Formula  Symmetry  Case  Functional  Remark  Result
amorphous LaAlO3  -  reaction Al-O + HCl → Al-Cl + H-O of one molecule with one Al-O bond, at one 1.76 Å bond picked as typical, with the attacked Al bonded to 4 O, and the leaving O to 2 Al and 1 La at angles of 120° and 134° to the bond  PBE0-D3(BJ) on r2SCAN+rVV10 geometries  a learned potential made the glass; the molecule falls apart with no barrier; the attacked bond doesn't fully break  calculated gap of the cell at Γ (in the product) 5.89 eV
α-Al2O3  -  Pt at the Al position (Pt_Al), charge -2, spin 1/2, about C1 symmetry, nucleus: O with 3 Al at 1.81 to 1.84 Å and 1 Pt at 2.01 Å, 2.01 Å from the atom with the most spin  r2SCAN on HSE06 geometries  this charge is never the stable one; in a test radical the isotropic part was over 25% off the all-electron value  isotropic ¹⁷O hyperfine coupling a -9.48 MHz; axial ¹⁷O hyperfine coupling b (A∥ = a + 2b) -7.63 MHz
AlN(10-10) surface terminated by one NH2 per top-layer Al and one H per top-layer N  -  reaction N-AlMe(OiPr)* + NH2 → N-Al(NH2)(OiPr)* + Me (ligand's substitution by a radical; following N-H* + AlMe2(OiPr) → N-AlMe(OiPr)* + CH4; the grafted Al is bonded to one N and one NH2 of the surface), surface supercell of 0.93 nm²  ωB97M-V//r2SCAN+rVV10  not checked against measurements  activation barrier (from the adsorbed state) 1.30 eV; transition-state energy (relative to the separated reactants) 0.94 eV; reverse barrier (from the adsorbed products) 2.35 eV
fluorinated rutile SnO2(110) (9.3 F/nm²)  -  reaction Sn(C2H5)2* + F* + C2H6(g) → Sn(C2H5)3* + HF(g) at a top Sn atom (originally bonded to 5 O and 1 F), cell area 1.29 nm²  HSE06-D3(BJ)//r2SCAN+rVV10  not checked against measurements; a state may be metastable; sensitive to the slab's thickness  reaction energy of the ligand's uptake 1.50 eV
the reaction CHCHCHCHCCHCH* + O* → CHCHCCHCHCHC* + OH* on Rh(100)  -  -  harmonic transition-state theory on RPBE//rev-vdW-DF2  -  log10 of the forward rate constant in s⁻¹ (200 °C, per site at unit coverages) 4.6; log10 of the forward rate constant in s⁻¹ (300 °C, per site at unit coverages) 6.0; log10 of the forward rate constant in s⁻¹ (400 °C, per site at unit coverages) 7.0; log10 of the backward rate constant in s⁻¹ (300 °C, per site at unit coverages) 3.3
α-cristobalite SiO2(101) surface with 4.9 single silanol groups per nm²  -  band of the torsion of OH bonded to Hf (one mode per cell) at the reacting site before the step Hf-O-H* + Hf(NMe2)4 → Hf-O-Hf(NMe2)3* + HNMe2 (earlier: HfCl4 binds at O-H and loses Cl as HCl, then H2O replaces the grafted group's Cl with OH, releasing HCl (three times)), simulation cell of 1.6 nm²  DFT (PBEsol)  such values missed their lab check in r2SCAN+rVV10; less sure, as it couples to atoms that were held  harmonic wavenumber 419 cm-1
bixbyite In2O3  -  complex of N at the O position and Ga at the In position (N_O–Ga_In), charge-state-specific ground-state geometry  r2SCAN meta-GGA  the supercell may bias an open shell's anisotropy; not checked against measurements  slope of the formation energy with tensile biaxial strain in the (001) plane (charge 0, minimum over orientations) 32 meV/%; slope of the formation energy with tensile biaxial strain in the (001) plane (charge 0, maximum over orientations) 96 meV/%; slope of the formation energy with tensile strain under uniaxial stress along [110] (charge 0, minimum over orientations) -3 meV/%; slope of the formation energy with tensile strain under uniaxial stress along [110] (charge 0, maximum over orientations) 33 meV/%
reaction Ir(Cp)* + H* → Ir* + CpH* on Ir(100)  -  -  harmonic transition-state theory on rev-vdW-DF2  this method missed its lab check on barriers; only an estimate, as no saddle converged  log10 of the forward rate constant in s⁻¹ (200 °C, per site at unit coverages) -11.7; log10 of the forward rate constant in s⁻¹ (300 °C, per site at unit coverages) -7.5; log10 of the forward rate constant in s⁻¹ (400 °C, per site at unit coverages) -4.5; log10 of the backward rate constant in s⁻¹ (300 °C, per site at unit coverages) -0.5
bromine transfer from adsorbed SiBr3CH3 to the Si-terminated (10-11) surface of hexagonal MoSi2 to form adsorbed SiBr2CH3  -  -  r2SCAN+rVV10//rev-vdW-DF2  not checked against measurements; the surface itself rearranges  reaction energy (each species adsorbed separately) -1.03 eV
Ge(001)-(2×1):H surface, apart from the reacting sites  -  reaction PCl3(g) → PCl2* + Cl* (dissociative adsorption) at the two atoms of one dimer (bare Ge and bare Ge), surface supercell of 2.56 nm²  RPBE//r2SCAN+rVV10  not checked against measurements  adsorption energy before reaction (negative if bound) 0.07 eV; reaction energy (from the separated reactants to the product) -1.17 eV
hydrogen-terminated silicon (110) surface (one H per topmost atom) after uptake of 0.8 HCl per square nanometer  -  recoil ejection of SiCl from the surface, center-of-mass impulse on SiCl along the outward normal, with its Si atom 2.59 Å below the highest atom and 3 Si-Si bonds to the substrate, cell area 1.25 nm², T = 0 K  r2SCAN molecular dynamics  not checked against measurements  outward kinetic energy left to the SiCl once it has escaped (estimated after a recoil of 10.49 eV) 0.05 eV; outward kinetic energy left to the SiCl once it has escaped (estimated after a recoil of 11.07 eV) 0.70 eV; outward kinetic energy left to the SiCl once it has escaped (estimated after a recoil of 12 eV) 1.82 eV
TiSi2  No. 63  I bound to the Ti vacancy  RPBE on rescaled r2SCAN geometries  not checked against measurements; the lowest interstitial has a host atom off its site, which may take a high barrier to reach; the small cell strains the interstitial, raising its energy  log10 of the vacancies per host atom needed to trap half of the I (100 °C) -43.2; log10 of the vacancies per host atom needed to trap half of the I (400 °C) -24.2; log10 of the vacancies per host atom needed to trap half of the I (800 °C) -15.3
gaseous Rh(thd)(CO)  -  name: carbonyl(2,2,6,6-tetramethyl-3,5-heptanedionato)rhodium  binary-encounter-Bethe (BEB) theory on G0W0 levels//ωB97X-D3(BJ)  not checked against measurements  electron-impact ionization rate coefficient (Maxwellian electrons, kT = 2 eV) 1.6e-15 m³/s; electron-impact ionization rate coefficient (Maxwellian electrons, kT = 3 eV) 1e-14 m³/s; electron-impact ionization rate coefficient (Maxwellian electrons, kT = 5 eV) 6.1e-14 m³/s; electron-impact ionization rate coefficient (Maxwellian electrons, kT = 10 eV) 3e-13 m³/s
ZnS  No. 216  Be_Zn at the (111) intrinsic stacking fault, charge state 0  HSE06 on r2SCAN geometries  not checked against measurements  segregation energy (on the site nearest the fault plane, negative if bound) 0.017 eV; segregation energy (on the lowest site near the fault, negative if bound) -0.002 eV
Al3Sc  No. 221  L1₂ structure, uniaxial deformation normal to (100) with the transverse lattice parameters held fixed  r2SCAN meta-GGA  past the first instability in r2SCAN  in-plane normal stress (along [010], at the highest stress, positive in tension) 5.59 GPa; in-plane normal stress (perpendicular to [010] in the plane, at the highest stress, positive in tension) 5.59 GPa; shortest Al-Al distance (among the unstrained crystal's neighbours, at the highest stress) 2.89 Å; longest Al-Al distance (among the unstrained crystal's neighbours, at the highest stress) 3.35 Å; shortest Al-Sc distance (among the unstrained crystal's neighbours, at the highest stress) 2.89 Å; longest Al-Sc distance (among the unstrained crystal's neighbours, at the highest stress) 3.35 Å
In-Ga-O in the amorphous phase (In:Ga at. ratio 2:1)  -  O atom (bonded to 2 In and 1 Ga; 3.36 Å from the defect) at an O vacancy holding two H (charge 0; as two H on metals; the missing O was bonded to 2 In and 1 Ga; nearest metals Ga at 1.9 Å, In at 2.0 Å, In at 2.1 Å, In at 3.4 Å and In at 3.8 Å)  HSE06 on r2SCAN geometries  such values missed their lab check; a learned potential made the glass; the structure isn't a minimum in HSE06; includes a lasting rearrangement of the glass  quadrupole coupling C_Q of ¹⁷O 4.86 MHz